indium gallium oxide (amorphous, 2 In per 1 Ga), O atom (neighbours Ga at 1.79 Å (which has 4 O), In at 2.10 Å (6 O), In at 2.13 Å (6 O)), no defects, quench #3, broadening = 1 eV, energy calibrated to expt. ZnO peak
functional: LAK with a full core hole on r2SCAN geometries
remark: not checked against measurements; a learned potential made the glass
cross section at the 1st of 3 maxima in the O K-edge NEXAFS spectrum: 0.87 Mb
oxygen K-edge photoabsorption cross section at peak 2 of 3: 0.98 Mb
σ_abs at the 3rd of 3 O K-edge peaks: 0.36 Mb

gallium zinc oxide (amorphous, 5 Ga per 1 Zn), mean spectrum of 8 random O atoms, no defects, quench #8, broadening = 1 eV, energy calibrated to expt. ZnO peak
functional: r2SCAN with a full core hole
remark: not checked against measurements; a learned potential made the glass
O K-edge XAS cross section at the maximum of the sole peak: 1.07 Mb

a-In–Ga–Zn–O with cation ratio In:Ga:Zn = 2:1:3, O atom (of a hydroxyl; neighbours Zn at 2.00 Å (which has 4 O), Zn at 2.04 Å (4 O), In at 2.46 Å (6 O); H at 0.995 Å; 1.0 Å from the defect) at interstitial H (charge +1; as a hydroxyl; nearest metals Zn at 2.5 Å, Zn at 2.5 Å, Zn at 2.6 Å, In at 2.7 Å and In at 3.2 Å), 1 eV broadening, energies calibrated against the measured ZnO peak
functional: r2SCAN with half a core hole
remark: not checked against measurements; a learned potential made the glass; includes a lasting rearrangement of the glass
cross section at the 1st of 2 maxima in the O K-edge NEXAFS spectrum: 0.94 Mb
oxygen K-edge photoabsorption cross section at peak 2 of 2: 1.43 Mb

underdense amorphous InGaZnO4 of density 5.24 g/cm³, O atom (neighbours Ga at 1.85 Å (which has 4 O), Ga at 1.86 Å (4 O), In at 2.14 Å (5 O)), no defects, quench #7, broadening = 1 eV, energy calibrated to expt. ZnO peak
functional: r2SCAN with half a core hole
remark: not checked against measurements; a learned potential made the glass
cross section at the 1st of 2 maxima in the O K-edge NEXAFS spectrum: 1.15 Mb
oxygen K-edge photoabsorption cross section at peak 2 of 2: 0.99 Mb

indium gallium oxide (amorphous, 1 In per 2 Ga), O atom (neighbours Ga at 1.89 Å (which has 5 O), In at 2.11 Å (5 O), In at 2.14 Å (5 O), In at 2.36 Å (6 O)), no defects, quench #4, broadening = 1 eV, energy calibrated to expt. ZnO peak
functional: LAK with a full core hole on r2SCAN geometries
remark: not checked against measurements; a learned potential made the glass
cross section at the 1st of 3 maxima in the O K-edge NEXAFS spectrum: 0.88 Mb
oxygen K-edge photoabsorption cross section at peak 2 of 3: 0.80 Mb
σ_abs at the 3rd of 3 O K-edge peaks: 0.41 Mb

gallium zinc oxide (amorphous, 1 Ga per 1 Zn), O atom (neighbours Ga at 1.81 Å (which has 4 O), Ga at 1.81 Å (4 O), Zn at 2.07 Å (4 O); 3.29 Å from the defect) at an O vacancy (charge +2; the missing O was bonded to 2 Ga and 1 Zn; nearest metals Ga at 1.6 Å, Ga at 2.0 Å, Zn at 2.0 Å, Zn at 3.0 Å and Zn at 3.4 Å), 1 eV broadening, energies calibrated against the measured ZnO peak
functional: r2SCAN with a full core hole
remark: not checked against measurements; a learned potential made the glass; includes a lasting rearrangement of the glass
cross section at the 1st of 2 maxima in the O K-edge NEXAFS spectrum: 1.19 Mb
oxygen K-edge photoabsorption cross section at peak 2 of 2: 0.44 Mb

indium zinc oxide (amorphous, 5 In per 1 Zn), O atom (neighbours Zn at 2.07 Å (which has 4 O), In at 2.16 Å (5 O), In at 2.19 Å (6 O), In at 2.33 Å (6 O)), no defects, quench #3, broadening = 1 eV, energy calibrated to expt. ZnO peak
functional: r2SCAN with half a core hole
remark: not checked against measurements; a learned potential made the glass
cross section at the 1st of 2 maxima in the O K-edge NEXAFS spectrum: 1.14 Mb
oxygen K-edge photoabsorption cross section at peak 2 of 2: 0.99 Mb

gallium zinc oxide (amorphous, 1 Ga per 5 Zn), O atom (of a hydroxyl; neighbours Zn at 1.99 Å (which has 4 O), Zn at 2.00 Å (5 O), Zn at 2.07 Å (5 O); H at 1.008 Å; 1.01 Å from the defect) at interstitial H (charge +1; as a hydroxyl; nearest metals Zn at 2.4 Å, Zn at 2.5 Å, Zn at 2.5 Å, Zn at 2.6 Å and Zn at 2.8 Å), 1 eV broadening, energies calibrated against the measured ZnO peak
functional: r2SCAN with half a core hole
remark: not checked against measurements; a learned potential made the glass; includes a lasting rearrangement of the glass
cross section at the 1st of 3 maxima in the O K-edge NEXAFS spectrum: 0.88 Mb
oxygen K-edge photoabsorption cross section at peak 2 of 3: 0.98 Mb
σ_abs at the 3rd of 3 O K-edge peaks: 1.12 Mb